First-principles data

crystal, case, method, remark, result
Si30B8O72 model of borosilicate glass with four B for every 15 Si, "reaction Si-O + H2 → Si-H + H-O of one molecule with one Si-O bond, at one typical 1.63 Å bond of the attacked SiO4 unit, leaving O shared by 2 Si with a bond angle of 126°, molecule adjacent prior to reaction", r2SCAN+rVV10, the glass is a bond-switching model, Si(attacked)–O(leaving) distance 1.63 Å; distance from the molecule-derived attacking H to the attacked Si site 3.90 Å; distance between the molecule's attacking and transferred hydrogen atoms 0.74 Å; d(O_leaving–H_transferred) 3.99 Å
monoclinic ZrO2, "Pd atom occupying a Zr lattice site, charge +2, spin 1, about C1 symmetry, nucleus: Zr with 7 O at 2.03 to 2.33 Å, 2.33 Å from the atom with the most spin", DD-PBE0 on HSE06 geometries, "not checked against measurements; a lower, rearranged state exists", ⁹¹Zr quadrupole coupling constant C_Q -48.2 MHz